Calculated properties

Formula & Case & Method & Remark & Mo 3d5/2 binding energy (referenced to the Fermi level, calibrated to one measured line) [eV] & Binding energy offset of the molybdenum 3d5/2 photoemission peak from the substrate's own peak [eV] & Initial-state contribution to the Mo 3d5/2 core-level shift relative to the substrate peak [eV] & Mo 3d5/2 XPS shift due to final-state effects, measured from the substrate's own peak [eV] \\
\hline
bare Mo(110) slab & surface Mo atom (bonded to H and 10 Mo; level with the adsorbate-free surface's top heavy atom; one of 2 alike) beside the adsorbed product of the step NMe2* → MeN=CH2* + H* (earlier: NMe2 is adsorbed alone), adsorbed at a surface density of 0.89 × 10¹⁴ per cm² & r2SCAN ΔSCF on r2SCAN+rVV10 geometries & its lab check passed, but had no case like this; the product may have lower forms & 227.75 & -0.15 & -0.05 & -0.10 \\